Simulation summary

compound & space group & case & functional & remark & result \\
\hline
tetragonal ordered Hf$_{0.5}$Ti$_{0.5}$N (110) surface & P4/mmm & 4.4 Å film & GGA-PBE & - & mean distance to the nearest neighbour 2.123 Å; distance between the film's outermost nuclei 2.353 Å; shortest distance between two atoms 2.112 Å \\
rhombohedral RuLaSrBaO$_6$ & R3 & - & GGA-PBEsol & doubtful: the gap is so narrow that the bands may be inverted & hole mass (harmonic mean over directions) 2.796 m_e \\